Computed values

Zn at the Σ5 (001) twist boundary in face-centred cubic Ir (energetically preferred site, 0.74 nm² of boundary area per solute atom) was studied in r2SCAN meta-GGA, where its shortest Zn-Ir distance from the solute equals 2.77 Å, its Bader charge of the Zn solute equals 0.69 e and its Voronoi volume of the Zn solute equals 16.0 Å³.